LiB6C [Amm2], neutral B vacancy (site 2 of 5), 64-atom cell, from the pure elements
functional: PET-OMat-S+D3(BJ) (machine-learned potential)
formation enthalpy: 4.97 eV

Sc3Pt3CuGe2 [No. 189], (10-10) slab, 17.0 Å thick layer
functional: DFT (r2SCAN)
work function φ: 3.93 eV

kyanite (Al2SiO5), Ir-for-Si substitution (site 2 of 2), 1-in-4 replacement
functional: DFT (PBEsol)
cell spin magnetic moment: 1 μ_B
largest local magnetic moment (spin contribution): 0.439 μ_B

BaSr3IrS6 [R-3c]
functional: DFT (PBEsol)
formation energy: -1.58 eV per atom